Calculated properties

When AlH(CH₃)I* → Al(CH₃)I* + H* on Al/Cu-terminated η2-CuAl(001) (axes b < c < a) is calculated with optB88-vdW//rev-vdW-DF2 (remark: this method puts whole depositions too far uphill), the energy of reaction with all species adsorbed separately is 0.30 eV.

We ran HSE06 on r²SCAN geometries on an In atom (bonded to 6 O; 3.44 Å from the defect) at interstitial H (charge -1; as H on metal; nearest metals In at 1.9 Å, In at 2.0 Å, Zn at 2.7 Å, Ga at 2.9 Å and In at 3.4 Å) in amorphous In-Ga-Zn oxide (In:Ga:Zn = 3:1:1) (remark: such values missed their lab check, which had only other elements; a learned potential made the glass; usually not the lowest form at this charge) and found that its nuclear quadrupole interaction constant C_Q(¹¹⁵In) is -223 MHz.

When an ordered monolayer of the carboxylic acid C11H5F17O2 (R-COOH → RCOO* + H*, R = 1H,1H,2H,2H-perfluorodecyl, H* on a surface anion) on bare monoclinic ZrO2(001) (2.48 molecules per nm², 2 per cell) is calculated with optB88-vdW on rev-vdW-DF2 geometries (remark: not checked against measurements; the surface may rebuild to a lower form; includes a rearrangement of the surface), the average reaction energy per adsorbate (uncoated surface and gas as reference, negative = favourable) is -3.63 eV.

We ran LC-ωPBE-D3(BJ)/SMD//B3LYP-D4 on Ge–Ge bond cleavage in the SiGe cluster model Ge(SiH₃)₂(OH)-GeH₃ by HF₂⁻ in aqueous solution (microsolvated by 3 additional H2O, c(etchant) = 1 mol/L, direct path without an adduct) (remark: this method missed its lab check) and found that its Gibbs free energy of the reactant complex relative to the separated reactants at 25 °C is 24.5 kJ mol⁻¹, its free energy at 25 °C of the bond-cleaved intermediate with a new group on the centre, relative to the isolated reactants is 138.3 kJ mol⁻¹ and its Gibbs free energy of the second transition state (H transfer) relative to the separated reactants at 25 °C is 138.7 kJ mol⁻¹.

We ran RPBE//r²SCAN+rVV10 on the reaction Si3H8(g) + H* → SiH3* + Si2H6(g) (exchange with a surface group; the two bonds swap partners) at a surface Sn atom next to Ge on H-covered Ge(001)-2×1 (2.56 nm² supercell) (remark: not checked against measurements) and found that its pre-reaction adsorption energy, negative when bound is 0.43 eV, its energy change on going from the separated reactants to the separated products is -0.31 eV, its E_rxn with the gaseous product still adsorbed, relative to the separated reactants is -0.02 eV and its energy cost of desorbing the gaseous product from the surface is -0.29 eV.

When an O atom (bonded to 1 In and 2 Ga at 1.86 to 2.11 Å) in amorphous In-Ga-Zn oxide (In:Ga:Zn = 1:4:1) (defect-free, quenched sample 6) is calculated with r²SCAN (remark: such values missed their lab check; a learned potential made the glass), the ¹⁷O NMR quadrupolar coupling parameter C_Q is 5.78 MHz and the asymmetry parameter η of the electric field gradient tensor is 0.13.

When the vacancy–carbon complex (Va_Ca–Cᵢ) in calcium monosilicide in Cmcm, no. 63 (in a hole beside the vacant site) is calculated with GGA-PBEsol (remark: not checked against measurements), the formation energy relative to that of another arrangement of the same pair is -0.18 eV, the formation energy above that of the most favorable C site, at the Ca-rich extreme where the formation energy of a native defect falls to zero is 4.40 eV, the formation energy above that of the most favorable C site, at the Si-rich extreme where the formation energy of a native defect falls to zero is 0.58 eV and the formation energy relative to the most stable C site, at the midpoint of the chemical potential range is 1.86 eV.

When a Zn atom (bonded to 4 O; 2.65 Å from the defect) at interstitial H (charge -1; as a hydroxyl; nearest metals Zn at 2.6 Å, In at 2.6 Å, Ga at 2.6 Å, Zn at 2.6 Å and Ga at 2.7 Å) in In-Ga-Zn oxide (amorphous, 5:1:3 metal atomic ratio) is calculated with r²SCAN (remark: such values missed their lab check; a learned potential made the glass; it may ionize in a larger cell; metals trap two of the electrons, and in HSE06 such forms are almost never as stable as charge +1; includes a lasting rearrangement of the glass), the ⁶⁷Zn NMR quadrupolar coupling parameter C_Q is 24.2 MHz and the asymmetry parameter η of the electric field gradient tensor is 0.26.

We ran LDA on polar orthorhombic (Pca21) ZrO2 with Er on 6.25% of the cation sites and compensating vacancies on 1.56% of the O sites ((111) film at 0% biaxial strain, one quasi-random Zr30Er2O63 cell, uniform polarization reversal through the tetragonal structure) (remark: not checked against measurements) and found that its transition-state energy for polarization switching, relative to the initial polar state is 27.8 meV per formula unit, its energy difference between the reversed and initial states at fixed dopant positions is 11.1 meV per formula unit and its P_s = ΔP/2 along the c axis is 50.7 μC/cm².

We ran harmonic transition-state theory on rev-vdW-DF2 on the reaction Ti(NH2)Cp2* → TiCp2* + NH2* on N/Ti-terminated TiN(100) (remark: this method missed its lab check on barriers) and found that its lg(k_fwd/s⁻¹) at 200 °C is -3.9, its lg(k_fwd/s⁻¹) at 300 °C is -0.9, its lg(k_fwd/s⁻¹) at 400 °C is 1.3 and its log10 of the backward rate constant in site⁻¹ s⁻¹ at 300 °C and unit coverages is 10.2.

When randomly placed Ge atoms on Ru sites in Ru in P63/mmc (6.2 per 100 lattice sites) is calculated with r²SCAN on PBEsol geometries, the approximate Ru share of the projected DOS at the Fermi level is 99 % and the approximate Ge share of the projected DOS at the Fermi level is 1 %.

We ran r²SCAN+rVV10//rev-vdW-DF2 on AlH₂(N(CH₃)₂)* decomposition to AlH₂* and N(CH₃)₂* on the aluminum-terminated (101̄1) surface of Ni₂Al₃ (remark: the same calculation in rev-vdW-DF2 missed its lab check; only an estimate, as no saddle converged) and found that its activation barrier relative to the adsorbed reactant is 0.67 eV and its transition-state level on the energy profile, with the gas-phase reactant as zero is -2.19 eV.

When an O atom (neighbours Ga at 1.86 Å (which has 4 O), Ga at 2.03 Å (4 O), Zn at 2.03 Å (5 O), Zn at 2.07 Å (5 O); 3.77 Å from the defect) at an O vacancy with one H 3.6 Å away (charge -1; as H on metal; the missing O was bonded to 2 Ga and 1 Zn; the metals nearest to the vacant site are Ga at 1.5 Å, Ga at 1.6 Å, Zn at 2.1 Å, Ga at 3.2 Å and Ga at 3.2 Å) in amorphous Ga-Zn oxide (Ga:Zn = 2:1) is calculated with LAK ΔSCF on r²SCAN geometries (remark: not checked against measurements; a learned potential made the glass; metals trap two of the electrons; includes a lasting rearrangement of the glass; without the cell's charged background, about 0.2 eV higher per unit of positive charge), the XPS chemical shift ΔE_b of the O 1s level relative to its mean in the defect-free film is -0.39 eV.

We ran r²SCAN ΔSCF on r²SCAN+rVV10 geometries on an F atom (bonded to Mo, and to Ga of the surface; one of 3 alike) of intact adsorbed MoF6 on hydroxylated β-Ga₂O₃(010) surface with 5.8 terminal and 5.8 bridging OH groups per nm² (at a coverage of 0.73/nm²) (remark: not checked against measurements; at best metastable, as a reacted form is lower; a bond of the surface opens) and found that its F 1s binding energy shift relative to F bonded to Mo in gas-phase MoF₆ is -2.61 eV, its ΔBE_initial(F 1s) vs. F bonded to Mo in MoF₆(g) is -1.37 eV and its core-hole screening part of the F 1s CLS relative to F bonded to Mo in an isolated MoF₆ molecule is -1.24 eV.

We ran a mean-field microkinetic model on optB88-vdW//rev-vdW-DF2 (worse than guessing on published processes) on thermal ALD of Mo2N on Mo/N-terminated β-Mo2N(001) from MoH2Cp2, then H2, then NH3 (doses: 10 Pa for 2 s then 100 Pa for 10 s then 100 Pa for 10 s, with 5 s purges) (remark: this model missed its lab check; the model lacks some of a nitride's states, so a lack of growth may be false; the precursor already loosens a ligand as it lands; the model has no sink for the precursor's carbon, so any that stays limits growth; saturation is unsure, as dense layers rebuild the surface; no growth of Mo2N, with solid C favoured; that may be false, as this functional puts deposition too far uphill) and found that its net Mo deposition per ALD cycle at 100 °C is 0.00 atoms/nm², its net N deposition per ALD cycle at 100 °C is 0.00 atoms/nm², its net Mo deposition per ALD cycle at 200 °C is 0.0056 atoms/nm², its net N deposition per ALD cycle at 200 °C is 0.0056 atoms/nm², its net Mo deposition per ALD cycle at 300 °C is 0.025 atoms/nm² and its net N deposition per ALD cycle at 300 °C is 0.025 atoms/nm².

When interstitial sodium (Naᵢ) diffusion in iridium(IV) oxide in P4₂/mnm, no. 136 is calculated with r²SCAN, the Bader charge on Na at the saddle point is 0.82 e, the magnetic moment of Na at the transition state is 0 Bohr magnetons, the saddle-point relaxation volume is 8.5 Å^3, the d_min(Na-O) at the TS is 2.03 Å and the d_min(Na-Ir) at the TS is 2.49 Å.